Calculations on Bi3AuSe2 (space group P-3m1) with r²SCAN+rVV10 yield a ρ_calc of 9.79 g/cm³, an energy relative to competing phases of 43 meV atom⁻¹, a cohesive energy of 3.01 eV atom⁻¹ and an electronic density of states at the Fermi level N(E_F) of 0.40 per eV per atom.
With BEEF-vdW, on RPBE's structures, we obtain for the (001) face of VNiAl (space group P4mm, tetragonal) (slab: large) a BEEF-vdW adsorption energy of OH of -1.21 eV.